At the HSE06 level, the point defect Sr_Ga in beta-Ga2O3 (charge +1, spin 1, on the Ga site with 6 O at a mean 2.00 Å, about Cs symmetry, nucleus: Ga with 4 O at 1.82 to 1.87 Å, 2.9 Å from the atom with the most spin, mean of 2 alike) (remark: a lower, rearranged state exists) shows a ⁶⁹Ga quadrupole coupling constant of 12.7 MHz, an asymmetry parameter η of 0.59, an atomic spin population (Voronoi partitioning) of -0.006 electrons, a s contribution to the site's PAW-sphere spin magnetisation of -0.002 electrons and a p-projected spin magnetization within the atom's PAW sphere of -0.004 electrons. According to HSE06, Cl on O's site next to Ga on Al's site in alpha-Al2O3 in R-3c (charge 0, spin 1/2, about C1 symmetry, nucleus: Ga with 3 O at 1.90 to 2.03 Å and 1 Cl at 2.43 Å, part of the defect and with the most spin) (remark: this charge is never the stable one) has a ⁶⁹Ga quadrupole coupling constant of 40.0 MHz, an asymmetry parameter η of 0.64, an atomic spin population (Voronoi partitioning) of 0.451 electrons, a s contribution to the site's PAW-sphere spin magnetisation of 0.412 electrons, a p-projected spin magnetization within the atom's PAW sphere of 0.008 electrons and a d-projected spin magnetization within the atom's PAW sphere of 0.009 electrons. According to HSE06, a Cd_Ga-Cd_Ga pair in gallium nitride (GaN) (charge +1, spin 3/2, about C1 symmetry, nucleus: Ga with 4 N at 1.94 Å, 5.18 Å from the atom with the most spin) has a ⁶⁹Ga quadrupole coupling constant of 11.3 MHz, an asymmetry parameter η of 0.34, an atomic spin population (Voronoi partitioning) of -0.006 electrons, a s contribution to the site's PAW-sphere spin magnetisation of -0.005 electrons, a p-projected spin magnetization within the atom's PAW sphere of -0.008 electrons and a d-projected spin magnetization within the atom's PAW sphere of 0.008 electrons. According to r2SCAN on HSE06 geometries, Li on Zn's site next to interstitial F in InGaZnO4 in P2/m (Ga and Zn ordered in rows, charge -1, spin 1/2, about C1 symmetry, nucleus: Ga with 1 F at 1.87 Å and 5 O at 1.90 to 2.14 Å, 2.14 Å from the atom with the most spin) has a ⁶⁹Ga quadrupole coupling constant of -24.3 MHz and an atomic spin population (Voronoi partitioning) of -0.004 electrons.